Computed values

Calculations on the Si(OSiH3)F2-OSiH3 cluster model of SiO2 at the fourth transition state of its aqueous Si-O bond cleavage by F⁻ (2 further explicit waters, etchant at 1 mol/L, associative path; at this point: Si-O breaks) with B3LYP-D4/C-PCM yield a Si-O distance (bond to the leaving group) of 2.453 Å and a magnitude of the imaginary frequency of 46 cm-1.

With DFT (r2SCAN), we obtain for an O atom (bonded to 1 In, 1 Ga and 2 Zn; 2.79 Å from the defect) at an O vacancy holding one H (charge +1; as H on metal; the missing O was bonded to 1 In, 1 Ga and 1 Zn; nearest metals Zn at 1.9 Å, In at 2.2 Å, In at 3.0 Å, Zn at 3.1 Å and Zn at 3.1 Å) in amorphous In-Ga-Zn oxide (In:Ga:Zn = 2:1:3) (remark: not checked against measurements; a learned potential made the glass; includes a lasting rearrangement of the glass; without the cell's charged background, about 0.2 eV higher per unit of positive charge; with the core hole its sign may differ) an initial-state O 1s binding-energy shift (relative to its element's mean in the defect-free film) of 0.48 eV and an initial-state O 1s binding-energy shift (relative to the same atom without the defect) of 0.15 eV.

With DFT (r2SCAN), we obtain for an H atom (neighbours Ga at 1.63 Å (which has 4 O), Ga at 2.08 Å (4 O); nearest O at 2.34 and 2.38 Å) at an O vacancy holding one H (charge -1; as H on metal; the missing O was bonded to 2 Ga and 2 Zn; nearest metals Zn at 1.6 Å, Ga at 1.8 Å, Ga at 2.1 Å, Zn at 2.2 Å and Ga at 3.2 Å) in a-Ga-Zn-O (cation ratio Ga:Zn = 5:1) (remark: such values missed their lab check, which had only other elements; a learned potential made the glass; metals trap two of the electrons) a quadrupole coupling C_Q of ²H of 0.053 MHz and a field-gradient asymmetry η of 0.39.

Calculations on the reaction Hf(CpH)(NH2)* → Hf(CpH)* + NH2* on Hf/N-terminated HfN(100) with RPBE//rev-vdW-DF2 yield an activation barrier from the adsorbed reactant of 1.20 eV.

With r²SCAN ΔSCF on r²SCAN+rVV10 geometries, we obtain for a Cl atom (bonded to Si of the surface; one of 2 alike) of reacted MoCl5 (split into Cl3Mo (on Si) and 2 × Cl (on Si)) on bare Si(100), with buckled dimers (p(2×2)) (coverage 0.85 per nm²) (remark: not checked against measurements; other products may be lower) a core-level Cl 2p3/2 binding-energy shift (relative to Cl bonded to H in gaseous HCl) of -3.35 eV, an initial-state part of the Cl 2p3/2 shift (relative to Cl bonded to H in gaseous HCl) of -0.13 eV and a final-state (screening) part of the Cl 2p3/2 shift (relative to Cl bonded to H in gaseous HCl) of -3.22 eV.

Calculations on gaseous NiF(iPr-amd)⁻ (doublet, anion of: (N,N'-diisopropylacetamidinato)fluoronickel) with ωB97X-D3(BJ) yield a Ni-F distance of 1.863 Å, a shortest Ni-N distance (center to ligand) of 2.079 Å, a longest Ni-N distance (center to ligand) of 2.098 Å, a smallest F-Ni-N angle of 146 degrees, a largest F-Ni-N angle of 150 degrees and a N-Ni-N angle of 64 degrees.

Calculations on the reaction Zn-O + H2S → Zn-SH + H-O of one molecule with one Zn-O bond in InGaZnO4 in non-crystalline form (at one 1.97 Å bond picked for a low transition state and for a low product, with the attacked Zn bonded to 4 O, and the leaving O to 2 Zn and 2 In at angles of 84°, 113° and 166° to the bond) with rev-vdW-DF2 on r²SCAN+rVV10 geometries (remark: not checked against measurements; a learned potential made the glass; other bonds change too; the search is unsure in glasses with a metal) yield an energy of the molecule beside the bond before it reacts (relative to the free gas and the empty glass) of 1.19 eV.

Calculations on a Cl atom (bonded to Ti; one of 4 alike) of intact adsorbed TiCl4 on AlN(10-10), with one NH2 on each top Al and one H on each top N (coverage 1.08 per nm²) with r²SCAN on r²SCAN+rVV10 geometries yield a Bader charge of Cl (ground state) of -0.54 e, a Bader charge of Cl (with the core hole, counting its charge) of 0.08 e, an adsorbate's gain of Bader electrons with the core hole (which overstates the charge transfer) of 0.22 and a range of the initial-state Cl 2p3/2 shifts over the like atoms (highest less lowest) of 0.15 eV.